Simulation summary

## Br2 on clean CoSi2(111) with a Si-Co-Si trilayer termination, coverage 0.91 per nm², reacted: split into 2 × Br (on Co and Si), 1 Br-Br bond opened
r²SCAN+rVV10 results
shortest bond from adsorbate Br to surface Co: 2.52 Å
shortest bond from adsorbate Br to surface Si: 2.35 Å